compound & space group & system & method & remark & energy of substitution [eV] \\
\hline
PbZnS2 & P3m1 & Se substituting for S (site 4 of 4), 1 in 16 & rVV10 & - & 0.14 \\
TiTa4NbC6 & Pmm2 & Mn substituting for Nb, 1 in 4 & GGA-PBEsol & - & 2.48 \\
6R-tantalum(IV) selenide & - & substitutional ruthenium impurity at the tantalum site (Ru_Ta) (site 1 of 2), 1/8 substitution & BEEF-vdW & doubtful: it includes the strain energy of another functional's geometry & 0.69 \\
Ag2GeSiTe4 & Fmm2 & substitutional gallium impurity at the germanium site (Ga_Ge), 1/4 substitution & GGA-PBEsol & - & -0.40 \\